DFT results

Compound; Symmetry; Theory; Magnetic moment [μB/atom]
BeIn2S4; I-42m, No. 121; HSE06; 0.00
Zn2Be5Mn3S10; P3m1; r2SCAN+rVV10; 0.00
Li4Ge7O16; R-3m; PBEsol; 0.00
K2BaCu3As3; P-62m, No. 189; r2SCAN+rVV10; 0.00
Cs2BaEuCl6; Cmc21, No. 36; PBE; 0.70
Na2CoSiO4; Pc; r2SCAN+rVV10; 0.00
TcMn6Ir6; Immm, No. 71; r2SCAN; 0.00
Mn2Zr5N8; I4/mmm; r2SCAN; 0.54